Within rVV10, a neutral S vacancy (next to 3 Zr) in HfZrSSe3 [P3m1] (48-atom cell, from the pure elements) is found to have a defect formation energy of 4.00 eV.